Formula & Symmetry & System & Theory & Remark & Density of states within about 0.2 eV of the Fermi level [states/eV per atom] \\
\hline
Co2Ga2Ge & P-3m1 & (10-10) surface, 13.7 Å film & DFT-HSE06 & - & 0.485 \\
tetragonal V2In & I4/mmm & (110) surface, 6.7 Å film & DFT-HSE06 & - & 0.490 \\
K2NiF4-type Sr2RuO4 & - & (001) surface, 6.3 Å film & DFT-PBEsol & - & 0.510 \\
hexagonal Mg3RuPd2Sn3 & P-62m & - & HISS & doubtful & 0.358 \\